Calculated properties

compound & space group & system & method & remark & result \\
\hline
N on O's site near the interface of amorphous Al2O3 on amorphous InGaZnO4 & - & 6.6 Å into the amorphous InGaZnO4 from interface 2 & HSE06 hybrid DFT & one site in one model; shallow levels aren't counted; includes a wider rearrangement of the stack; a more oxidized form may be more stable & stable charge with the Fermi level at the VBM of amorphous InGaZnO4 5 e; stable charge with the Fermi level at the CBM of amorphous InGaZnO4 -1 e \\
wurtzite Al0.67Sc0.33N with Zn on 4.17% of the cation sites and O on 4.17% of the anion sites & - & stress-free, one quasi-random Al30Sc16Zn2N46O2 cell & HSE06 on r2SCAN+rVV10 geometries & this method missed its lab check & calculated band gap (counting any defect levels) 4.27 eV \\
α-cristobalite SiO2(101) with 4.9 F per nm² & - & ligand transfer F* + PCl3 → Cl* + PFCl2, which hands Cl to a top Si atom (originally bonded to 3 O and 1 F), 1.63 nm² cell & r2SCAN+rVV10 & - & length of the new Cl-Si bond in the product 2.01 Å \\
pristine bixbyite-type Y2O3(111) & - & F atom (in F5Mo; bonded to Mo; F-Mo 1.84 Å; one of 3 alike) of reacted MoF6 (split into F5Mo (on O and Y) and F (on Y)), θ = 0.52 nm⁻² & r2SCAN ΔSCF on r2SCAN+rVV10 geometries & not checked against measurements; other products may be lower & initial-state part of the F 1s shift (relative to F bonded to Mo in gaseous MoF6) -1.33 eV \\
amorphous In-Ga oxide (In:Ga = 1:5) & - & O atom (bonded to 3 Ga; 3.13 Å from the defect) at interstitial H (charge -1; as H on metal; nearest metals Ga at 1.6 Å, Ga at 1.9 Å, Ga at 2.6 Å, Ga at 2.9 Å and Ga at 3.0 Å) & r2SCAN meta-GGA & such values missed their lab check; a learned potential made the glass; usually not the lowest form at this charge & quadrupole coupling C_Q of ¹⁷O 6.40 MHz; field-gradient asymmetry η 0.40 \\
niobium nitride Nb4N3 & I4/mmm & Re impurity, element-rich limits at μ_i = μ_i(pure element) or where a vacancy formation energy reaches zero, other compounds neglected & PBEsol on r2SCAN geometries & the same calculation in r2SCAN missed its lab check & equilibrium activation energy of diffusion by Nb vacancies, from its most stable site (Nb-rich) 5.67 eV; equilibrium activation energy of diffusion by Nb vacancies, from its most stable site (N-rich) 3.63 eV \\
amorphous Ga-Zn-O with Ga:Zn = 2:1 & - & O atom (neighbours Ga at 1.83 Å (which has 4 O), Ga at 1.93 Å (4 O), Ga at 2.11 Å (5 O); 1.51 Å from the defect) at an O vacancy (charge +2; the missing O was bonded to 3 Ga; nearest metals Ga at 1.9 Å, Ga at 1.9 Å, Ga at 2.1 Å, Ga at 3.2 Å and Zn at 3.5 Å), spectrum broadened by 1 eV, photon energies calibrated using the experimental ZnO peak & r2SCAN with half a core hole & not checked against measurements; a learned potential made the glass; includes a lasting rearrangement of the glass & peak cross-section of the O K-edge absorption (1st of 2 peaks) 1.62 Mb; peak cross-section of the O K-edge absorption (2nd of 2 peaks) 0.86 Mb \\
dissociation of adsorbed (CH3)2NNH2 to adsorbed N(CH3)2 and NH2 on the Mo(110) surface with CH2CHCHCH2 preadsorbed at a coverage of 1.8 nm⁻² & - & 1.12 nm² surface supercell & r2SCAN+rVV10//rev-vdW-DF2 & the same calculation in rev-vdW-DF2 missed its lab check on clean surfaces' barriers; the layer has a lower arrangement that the search missed & activation barrier from the adsorbed reactant 0.29 eV; energy of the transition state less that on the clean surface, both relative to the gas 0.27 eV \\